[Mn(C2H2N3)(H2O)5]+ in aqueous media, octahedral, sextet, ligand bound by 1 ring N; ligand, in any protonation state: 1,2,4-triazole | ωB97M-V/SMD//B3LYP-D4 with no outer waters | IAO net charge q(Mn) 1.45 e | intrinsic atomic orbital charge on the 1,2,4-triazole ligand -0.76 e | ⟨q_IAO⟩ of the H₂O ligands 0.06 e | most positive H atomic charge (IAO) 0.434 e | net spin population (α − β) on Mn 4.80
[MnF5]²⁻ anion in water, square pyramidal, quintet | ωB97M-V/SMD//B3LYP-D4 with no outer waters | IAO net charge q(Mn) 1.77 e | average net charge per F ligand from IAO population analysis -0.75 e | net spin population (α − β) on Mn 3.77
[Mn(CH2N5)(H2O)5]+ in aqueous media, octahedral, sextet, ligand bound by 1 ring N; ligand, in any protonation state: 5-aminotetrazolate | ωB97M-V/SMD//B3LYP-D4 with no outer waters | IAO net charge q(Mn) 1.46 e | intrinsic atomic orbital charge on the 5-aminotetrazolate ligand -0.78 e | ⟨q_IAO⟩ of the H₂O ligands 0.06 e | most positive H atomic charge (IAO) 0.436 e | net spin population (α − β) on Mn 4.80
[MnCl4]²⁻ anion in water, tetrahedral, sextet | ωB97M-V/SMD//B3LYP-D4 with no outer waters | IAO net charge q(Mn) 1.25 e | average net charge per Cl ligand from IAO population analysis -0.81 e | net spin population (α − β) on Mn 4.74
[Mn(NH3)3(OH)(H2O)]+ in aqueous media, trigonal bipyramidal, sextet | ωB97M-V/SMD//B3LYP-D4 with no outer waters | IAO net charge q(Mn) 1.40 e | ⟨q_IAO(NH3)⟩ per ligand 0.11 e | hydroxide ligand IAO charge -0.80 e | IAO charge on the water ligand 0.06 e | most positive H atomic charge (IAO) 0.425 e | net spin population (α − β) on Mn 4.78
aqueous [Mn(SO4)(H2O)5], octahedral, sextet, ligand bound by 1 sulfuryl O; ligand, in any protonation state: sulfate | ωB97M-V/SMD//B3LYP-D4 with no outer waters | IAO net charge q(Mn) 1.46 e | net charge on the SO4 ligand from IAO population analysis -1.70 e | ⟨q_IAO⟩ of the H₂O ligands 0.05 e | most positive H atomic charge (IAO) 0.434 e | net spin population (α − β) on Mn 4.80
aqueous [MnO3(OH)]⁻ ion, tetrahedral, doublet | ωB97M-V/SMD//B3LYP-D4 with no outer waters | IAO net charge q(Mn) 1.53 e | average IAO charge per oxo ligand -0.70 e | hydroxide ligand IAO charge -0.43 e | most positive H atomic charge (IAO) 0.410 e | net spin population (α − β) on Mn 0.87
[Mn(HO2)2(H2O2)(OH)(H2O)2] in water, octahedral, quintet, ligand bound by 2 O and 1 OH, protonated at O ×3 and coordinated O; ligand, in any protonation state: peroxide | ωB97M-V/SMD//B3LYP-D4 with no outer waters | IAO net charge q(Mn) 1.63 e | net charge on the H2O2 ligand from IAO population analysis -0.07 e | average charge of one HO2 ligand from intrinsic atomic orbital analysis -0.61 e | ⟨q_IAO⟩ of the H₂O ligands 0.09 e | hydroxide ligand IAO charge -0.54 e | most positive H atomic charge (IAO) 0.435 e
[Mn(C6H5N3)(H2O)5]2+ in water, octahedral, sextet, ligand bound by 1 ring N, protonated at ring N; ligand, in any protonation state: benzotriazole | ωB97M-V/SMD//B3LYP-D4 with no outer waters | IAO net charge q(Mn) 1.46 e | intrinsic atomic orbital charge on the benzotriazole ligand 0.12 e | ⟨q_IAO⟩ of the H₂O ligands 0.08 e | most positive H atomic charge (IAO) 0.435 e | net spin population (α − β) on Mn 4.81